First-principles data

1. ordered AlSe$_{0.5}$S$_{0.5}$ (Cm, #8): r2SCAN0 computed bandgap energy 3.09 eV
2. SiTe$_2$ (Ibam, #72): r2SCANh computed bandgap energy 0.92 eV